r²SCAN predicts that HgCr2S4 (space group Fd-3m) has a cohesive energy of 3.59 eV per atom. r²SCAN gives LaSbS2Br2 (space group P21/c) a cohesive energy of 4.02 eV per atom.